Calculated properties

Ru3Ir2Co5 (P3m1, no. 156) was studied in SevenNet-0 (machine-learned potential), where its bulk modulus equals 287 GPa.